Calculated properties

Task: estimate the PBE+D3 result for CuAu-I ordered GaInAs₂.
Answer: energy relative to the P3m1 structure -19.75 meV/atom

Task: estimate the PBEsol result for rock-salt RbBr in Fm-3m.
Answer: lattice constant a 6.863 Å, density 3.398 g/cm³, mean distance to the nearest neighbour 3.432 Å, shortest distance from Rb to its first shell of neighbours 3.432 Å and longest distance from Rb to its first shell of neighbours 3.432 Å
As measured, it has a = 6.88 Å (rock salt) and a density of 3.35 g/cm³ (face-centred cubic).

Q: What does PBE give for zirconium niobium tantalum silicide (ZrNbTa₂Si₄) in Pmmm (remark: doubtful: it includes the strain energy of another functional's geometry)?
A: The formation energy is -0.31 eV per atom.

Q: What does PBE give for Cd5S4Se in Immm (on the lattice of Sn5S4Se)?
A: The mean distance to the nearest neighbour is 2.850 Å and the mean distance from the Cd site to its 6 nearest neighbours is 2.946 Å.